DFT results

crystal	case	theory	remark	defect formation energy ΔHD,q (q = +5, EF = EV) [eV]
m-HfO2	arsenic in an interstitial position (As(i)), with the pure elements as reservoirs	hybrid DFT (HSE06)	a lower state may be missing; an unsure finite-size correction; not checked against measurements	-5.98